DFT results

formula, space group, system, method, result
monoclinic ordered Ba0.5Sr1.5MgP2, Cm, -, HSE06, calculated bandgap energy 1.92 eV
hexagonal ScInSe2, P6_3/mmc, "(0001) biaxial strain, ε = -2%", r2SCAN, strain energy E_s 6.085 meV atom⁻¹; average in-plane stress (tensile positive) -1.982 GPa